Computed values

[PBEsol] B3Al3P2Sb4 (space group P3m1): lowest optical phonon at the zone centre (negative if imaginary) = -33.46 cm⁻¹
[r²SCAN] KNaAsH (space group P3m1, no. 156), cell parameters taken from KNaPH: lowest optical phonon at the zone centre (negative if imaginary) = 66.43 cm⁻¹, mean electronic relative permittivity = 4.606, long-wavelength refractive index (mean over directions) = 2.146
[r²SCAN] In2Al2AsP3 (space group R3m, no. 160): lowest optical phonon at the zone centre (negative if imaginary) = 44.53 cm⁻¹, mean lattice thermal conductivity at 300 K = 25.70 W/(m K), lattice thermal conductivity across the c axis at 300 K = 31.35 W/(m K), mean lattice thermal conductivity at 300 K with a single isotope of each element = 25.78 W/(m K)
[PET-OMAD-S (machine-learned potential)] AgSn2 (space group I4/mcm): lowest optical phonon at the zone centre (negative if imaginary) = 45.19 cm⁻¹